DFT results

[DFT (r2SCAN)] GdFe5P3 in Pnma: shortest Fe–P bond length = 2.27 Å, shortest Gd–P bond length = 2.83 Å